Simulation summary

optB86b-vdW run on trigonal CINPb (P3m1) finished: calculated VBM–CBM gap = 2.46 eV
HSE06+D3 run on monoclinic F2OS (Cm) finished: V/N = 18.2 A^3/atom
at 0 K, r²SCAN run on KVMoO6 (Cc) finished: maximum clamped Pockels coefficient r^S = 40.92 pm/V, maximum ratio of clamped n³r to the dielectric constant in the field direction = 9.51 pm/V, constant-strain EO figure of merit n³r in the most favorable direction = 443.6 pm/V
Meep, on r²SCAN run on cubic MgNiTe (F-43m) finished: wire-grid polarisation extinction ratio for 365 nm light = 27.4 dB, 365 nm transmittance as a wire-grid polarizer = 66 %